r2SCAN+rVV10 gives the (010) surface of AgH2As3O9 (P-1, #2) a non-dissociative H2 adsorption energy E_ads with the chosen functional of -0.14 eV.